Computed values

PbFeTaO5 (C2/c) / PBE+U / largest spin moment on one atom 4.220 μB